Simulation summary

## a-HfO₂/a-SiO₂ stack, O atom (bonded to 3 Hf at 1.97 to 2.09 Å; 3.8 Å from the defect's centre; 3.2 Å into the amorphous HfO2 from the other interface) at an O vacancy (charge +1; spin moment 1 μB; 5.5 Å into the amorphous HfO2 from the interface) in a stack
r2SCAN ΔSCF on HSE06 geometries results
remark: atoms' shifts narrowly missed their lab check; one small model of the interface; the mean of any spin-split line
O 1s chemical shift from the average binding energy in the bulk-like region of the amorphous HfO₂ in the absence of the defect: -0.08 eV

## a-SiO₂ (4.1 OH/nm²), O atom (bonded to C and Hf; accepting an H bond from O; one of 4 alike) of intact adsorbed Hf(OiPr)4, coverage 0.34 per nm²
r2SCAN ΔSCF on r2SCAN+rVV10 geometries results
remark: not checked against measurements; one small patch, and a learned potential made the glass; the surface is metastable, as it has a lower form; at best metastable, as a reacted form is lower
core-level O 1s binding-energy shift (relative to O bonded to C and Hf in gaseous Hf(OiPr)4): -0.06 eV
initial-state part of the O 1s shift (relative to O bonded to C and Hf in gaseous Hf(OiPr)4): 0.48 eV
final-state (screening) part of the O 1s shift (relative to O bonded to C and Hf in gaseous Hf(OiPr)4): -0.54 eV

## amorphous 2:1:3 indium-gallium-zinc oxide, O atom (bonded to 1 In and 2 Ga; 2.97 Å from the defect) at interstitial H (charge +1; as a hydroxyl; nearest metals Zn at 2.4 Å, Zn at 2.5 Å, In at 2.5 Å, Ga at 2.7 Å and In at 2.7 Å)
DFT (r2SCAN) results
remark: such values missed their lab check; a learned potential made the glass; includes a lasting rearrangement of the glass
¹⁷O C_Q: 4.90 MHz
EFG asymmetry parameter η: 0.06

## α-Al2O3 in R-3c, Ge on Al's site next to a vacancy of Al, charge -1, spin 1/2, about C1 symmetry, nucleus: Ge with 6 O at 1.84 to 1.95 Å, part of the defect, 7.94 Å from the atom with the most spin
DD-PBE0 on HSE06 geometries results
nuclear quadrupole coupling constant CQ of ⁷³Ge: -8.53 MHz
N↑ − N↓ in the atom's Voronoi cell: 0.000 electrons